reaction MoO2F2(g) + Si2Cl6(g) → MoO2(SiCl3)F(g) + SiCl3F(g) by ωB97X-D3(BJ) (remark: a species has a lower, rearranged form) -> distance between the newly bonded Mo and Si atoms in the first product 2.54 angstrom, Mayer bond order of the new Mo-Si bond in the first product 0.90, Hirshfeld charge of Mo in the first product 0.87 e